According to PBEsol with a finer k-mesh on r2SCAN+rVV10 geometries, a w-Al0.67Sc0.33N(0001) capacitor (Mo(110) electrodes, shorted, V = 0) (8 cation planes thick, ordered alloy with zigzag chains of the rarer cation, bcc Mo strained to fit the film, abrupt single-domain model, with 1/3 N removed for each outermost cation at its top interface, polarized toward the top interface) (remark: not checked against measurements; includes any change in the interface's reconstruction) has an energy change from the stoichiometric interface (relative to N2 at 0 K, uncorrected) of 2.67 eV per N removed.